DFT results

[HSE06 on r2SCAN geometries] a-InGaZnO₄ (cooling rate 270 K/ps), In atom (bonded to 5 O and 1 H; to 6 O without the defect; 2.11 Å from the defect) at an O vacancy holding one H (charge +1; as H on metal; the missing O was bonded to 2 In and 2 Zn; nearest metals Zn at 2.0 Å, Zn at 2.0 Å, In at 2.1 Å, Zn at 3.2 Å and Ga at 3.3 Å) (remark: such values missed their lab check, which had only other elements; a learned potential made the glass; includes a lasting rearrangement of the glass; the sign means little, as η is near 1): ¹¹⁵In quadrupole coupling C_Q (eQV_zz/h) = -259 MHz